Computed values

La2Pd4Ga3Al (space group C222), copper substitutional on palladium (CuPd) (site 1 of 3), substituted fraction x = 1/12 by GGA-PBEsol => density of states within about 0.4 eV of the Fermi energy 0.674 states/eV per atom
AlB2-type scandium diboride, strontium substitutional on scandium (SrSc), substituted fraction x = 1/8 by SCAN+rVV10 => density of states within about 0.4 eV of the Fermi energy 0.283 states/eV per atom
Zr2Ta2WC5 (space group C2/m), boron substitutional on carbon (BC) (next to 3 Ta and 3 Zr), substituted fraction x = 1/15 by r²SCAN => density of states within about 0.4 eV of the Fermi energy 0.258 states/eV per atom
In2AlTe4 (space group I-42m), germanium substitutional on indium (GeIn), substituted fraction x = 1/8 by GGA-PBEsol => density of states within about 0.4 eV of the Fermi energy 0.248 states/eV per atom
Sc5HfN6 (space group C2/m) by optPBE-vdW => density of states within about 0.4 eV of the Fermi energy 0.130 states/eV per atom
Zr4ZnC2Bi (space group P-6m2), neutral carbon vacancy (VC), 32-site supercell by r²SCAN+D3(BJ)-ATM => density of states within about 0.4 eV of the Fermi energy 0.541 states/eV per atom
AuCu5Ga2 (space group I4/mmm), nickel substitutional on copper (NiCu) (next to 8 Cu and 4 Ga), substituted fraction x = 1/20 by HSE => density of states within about 0.4 eV of the Fermi energy 0.233 states/eV per atom
ScHfPt4Si2 (space group Amm2) by optB88-vdW => density of states within about 0.4 eV of the Fermi energy 0.337 states/eV per atom
Hf3ZrCo4 (space group R-3m), neutral hafnium vacancy (VHf) (site 1 of 2), 32-site supercell by r²SCAN+rVV10 => density of states within about 0.4 eV of the Fermi energy 0.425 states/eV per atom, spin polarization near the Fermi level 59.02 %, net spin magnetic moment per cell 12.97 μ_B, largest local spin magnetic moment μ_spin 1.416 μ_B
Pd4Ag (space group C2/m), lithium substitutional on palladium (LiPd) (next to 4 Ag and 8 Pd), substituted fraction x = 1/28 by HSE => density of states within about 0.4 eV of the Fermi energy 0.904 states/eV per atom
Ta2Sn3Se10 (space group P-3m1), neutral lithium interstitial defect (Li_{i}), 45-site supercell by MS-B86bl => density of states within about 0.4 eV of the Fermi energy 0.336 states/eV per atom
TiPt4Ni3Si8 (space group Pm), ruthenium substitutional on platinum (RuPt) (site 2 of 4), substituted fraction x = 1/8 by HSE => density of states within about 0.4 eV of the Fermi energy 0.276 states/eV per atom